We ran DFT-r2SCAN on Cu2Cd4ZnInS8 [P-42m, No. 111] and found that its density is 4.67 g/cm3, its energy relative to the most stable decomposition products is 46 meV/atom, its cohesive energy is 3.16 eV/atom and its electronic density of states at the Fermi level N(EF) is 0.33 per eV per atom. We ran r²SCAN+rVV10 on HgCd35Te28Se8 [P-4m2] and found that its density is 5.84 g/cm3, its energy relative to the most stable decomposition products is 40 meV/atom and its cohesive energy is 2.44 eV/atom. When Hf4NiAg2Te [Cmcm, No. 63] is calculated with DFT-r2SCAN, the density is 11.40 g/cm3, the energy relative to the most stable decomposition products is 152 meV/atom, the cohesive energy is 5.03 eV/atom and the electronic density of states at the Fermi level N(EF) is 0.36 per eV per atom. We ran DFT-r2SCAN on Ba3Lu2O6 [I4/mmm, No. 139] and found that its density is 7.20 g/cm3, its energy relative to the most stable decomposition products is 16 meV/atom and its cohesive energy is 6.16 eV/atom. We ran r²SCAN+U on SrNiO3 (strontium nickelate) [P6322, No. 182] and found that its density is 4.70 g/cm3. We ran r²SCAN+rVV10 on ilmenite-type TiSnO3 [R-3, No. 148] and found that its density is 4.69 g/cm3, its energy relative to the most stable decomposition products is 27 meV/atom and its cohesive energy is 5.97 eV/atom. We ran DFT-r2SCAN on TaNi4Pb [Cmcm, No. 63] and found that its density is 11.15 g/cm3, its energy relative to the most stable decomposition products is 38 meV/atom, its cohesive energy is 5.09 eV/atom and its electronic density of states at the Fermi level N(EF) is 0.31 per eV per atom. When delta-Pd2Al3 [P-3m1, No. 164] is calculated with DFT-r2SCAN, the density is 6.15 g/cm3, the energy relative to the most stable decomposition products is -42 meV/atom, the cohesive energy is 4.60 eV/atom and the electronic density of states at the Fermi level N(EF) is 0.22 per eV per atom. As measured, it has a density of 6.132 g/cm³ (X-ray). We ran r²SCAN+rVV10 on Sc5BiSb4 [I4/m, No. 87] and found that its density is 6.00 g/cm3, its energy relative to the most stable decomposition products is 4 meV/atom, its cohesive energy is 4.55 eV/atom and its electronic density of states at the Fermi level N(EF) is 0.15 per eV per atom. When Hf19C12Te5 [P2/m] is calculated with DFT-r2SCAN, the density is 12.09 g/cm3, the energy relative to the most stable decomposition products is 74 meV/atom, the cohesive energy is 7.12 eV/atom and the electronic density of states at the Fermi level N(EF) is 0.29 per eV per atom. We ran DFT-r2SCAN on tetragonal TlInTe2 [I4/mcm] and found that its density is 6.99 g/cm3, its energy relative to the most stable decomposition products is -72 meV/atom and its cohesive energy is 2.75 eV/atom. When RhTl [P4/mmm, No. 123] is calculated with r²SCAN+rVV10, the density is 14.59 g/cm3, the energy relative to the most stable decomposition products is 72 meV/atom, the cohesive energy is 4.01 eV/atom and the electronic density of states at the Fermi level N(EF) is 0.40 per eV per atom. We ran r²SCAN+rVV10 on Fe8SnSe18 [P-1, No. 2] and found that its density is 7.04 g/cm3, its energy relative to the most stable decomposition products is 45 meV/atom and its cohesive energy is 3.70 eV/atom. When LiBrF4 [I-4, No. 82] is calculated with DFT-r2SCAN, the density is 2.99 g/cm3, the energy relative to the most stable decomposition products is 30 meV/atom and the cohesive energy is 2.71 eV/atom. We ran DFT-r2SCAN on ZnAl2P2S [Imm2, No. 44] and found that its density is 2.92 g/cm3 and its cohesive energy is 3.89 eV/atom. We ran DFT-r2SCAN on ScHfSb [P63/mmc, No. 194] (spin-restricted) and found that its density is 8.81 g/cm3, its cohesive energy is 4.73 eV/atom and its electronic density of states at the Fermi level N(EF) is 0.524 per eV per atom. We ran r²SCAN+rVV10 on La4Ac2CuW2O13Cl5 [P-1] and found that its density is 7.15 g/cm3, its energy relative to the most stable decomposition products is 38 meV/atom and its cohesive energy is 6.43 eV/atom. When Hf2Ta2C3N [P4/mmm] is calculated with DFT-r2SCAN, the density is 13.83 g/cm3, the energy relative to the most stable decomposition products is 42 meV/atom and the electronic density of states at the Fermi level N(EF) is 0.27 per eV per atom. When SrRuO4 [P-6, No. 174] is calculated with DFT-r2SCAN, the density is 4.22 g/cm3, the energy relative to the most stable decomposition products is 54 meV/atom and the cohesive energy is 5.00 eV/atom. We ran DFT-r2SCAN on Y3PdAg [R3, No. 146] and found that its density is 6.23 g/cm3, its cohesive energy is 4.34 eV/atom and its electronic density of states at the Fermi level N(EF) is 1.141 per eV per atom. When Rb2LiInF6 [Fm-3m, No. 225] is calculated with DFT-r2SCAN, the density is 4.59 g/cm3, the energy relative to the most stable decomposition products is -24 meV/atom and the cohesive energy is 4.10 eV/atom. We ran r²SCAN+rVV10 on HgGaIO6 [P-31c] and found that its density is 7.36 g/cm3, its energy relative to the most stable decomposition products is -28 meV/atom and its cohesive energy is 3.36 eV/atom. When Ca3SnS4 [Pm-3m] is calculated with DFT-r2SCAN, the density is 3.25 g/cm3, the energy relative to the most stable decomposition products is 26 meV/atom and the cohesive energy is 4.61 eV/atom. We ran BEEF-vdW on HgMo3Te3 [P63/m] and found that its density is 6.03 g/cm3. When TiClF3 [I41/a] is calculated with DFT-r2SCAN, the density is 2.65 g/cm3 and the cohesive energy is 4.87 eV/atom. When Al2Ge5O13 [P2/m, No. 10] is calculated with r²SCAN+rVV10, the density is 5.52 g/cm3, the energy relative to the most stable decomposition products is 11 meV/atom and the cohesive energy is 5.50 eV/atom. We ran r²SCAN+D4 on Hg3Bi2Sb2 [R-3m, No. 166] and found that its density is 9.95 g/cm3, its energy relative to the most stable decomposition products is 48 meV/atom and its electronic density of states at the Fermi level N(EF) is 0.33 per eV per atom. We ran vdW-DF3-opt2 on alpha-germanium selenide [Pnma, No. 62] and found that its density is 5.41 g/cm3 and its energy relative to the most stable decomposition products is 8 meV/atom. In the lab, GeSe (Pnma) shows a density of 5.6 g/cm³. We ran DFT-r2SCAN on BaLuCuSe3 [Cmcm] and found that its density is 6.73 g/cm3, its energy relative to the most stable decomposition products is -56 meV/atom and its cohesive energy is 4.77 eV/atom. When SnTe [R3m] is calculated with r²SCAN+rVV10, the density is 6.40 g/cm3, the energy relative to the most stable decomposition products is -40 meV/atom and the cohesive energy is 3.27 eV/atom. Experimentally, SnTe (Fm-3m) has a cohesive energy of 568 kJ/mol (heats of formation). Experimentally, SnTe (cubic, Fm-3m) has a density of 6.45 g/cm³. When 2H-VSe2 [P63/mmc] is calculated with r²SCAN+rVV10, the density is 5.61 g/cm3, the energy relative to the most stable decomposition products is 6 meV/atom and the cohesive energy is 4.30 eV/atom. We ran DFT-r2SCAN on Na2Ca(O2)2 [C2/c, No. 15] and found that its density is 2.81 g/cm3, its energy relative to the most stable decomposition products is 62 meV/atom and its cohesive energy is 3.79 eV/atom.